DFT results

- NaSr2InI2Br4 in P1: DFT-r2SCAN CBM effective mass 1.05 m0
- MgNiO2 in I41/amd: HSEsol (remark: not the ground state) net spin moment 0.50 μ_B/atom
- Mo<sub>5</sub>IrAl<sub>2</sub> in P-4m2: SevenNet-0 (machine-learned potential) (remark: without LO-TO splitting) ω<sub>max</sub>(Γ) 302 cm⁻¹
- NiAs-type PdTe: DFT-r2SCAN lowest optical-branch frequency at the BZ center (negative for an imaginary mode) 72.83 cm⁻¹
- Hf4PdAl in I422: DFT-r2SCAN mean atomic volume 19.8 A^3/atom
- Mg<sub>2</sub>Cd<sub>3</sub>HgS<sub>6</sub> in P3m1: DFT-PBEsol elastic Debye temperature θ<sub>D</sub> 228.3 K
- BaFeSO in P21/m: DFT-HSE06 ω<sub>max</sub>(Γ) of the simulation cell 693.2 cm⁻¹, maximum site-projected spin moment 3.312 Bohr magnetons
- ordered Mg<sub>1.5</sub>Cd<sub>0.5</sub>Cu in P4/mmm: DFT-PBEsol ρ(300 K) 4.8 μΩ cm
- Pd<sub>2</sub>NiGa in P4/mmm: DFT-PBEsol longitudinal sound velocity v<sub>l</sub> (polycrystalline) 5.040 km/s, polycrystalline shear wave velocity 2.387 km/s, elastic Debye temperature θ<sub>D</sub> 337.5 K
- MnS<sub>2</sub> in R-3m, (0001) in-plane biaxial strain of +3.6%: DFT (LDA) net spin moment 0.97 μ_B/atom
- GaNbO<sub>4</sub> in F-43m: DFT-PBEsol polycrystalline Poisson's ratio ν (Hill average) 0.413, longitudinal sound velocity v<sub>l</sub> (polycrystalline) 6.736 km/s, polycrystalline shear wave velocity 2.597 km/s, elastic Debye temperature θ<sub>D</sub> 300.1 K
- BaCu<sub>2</sub>TiS<sub>3</sub>Se in P1: DFT-PBEsol (remark: doubtful) average high-frequency dielectric constant 8.626, direction-averaged n(0) 2.937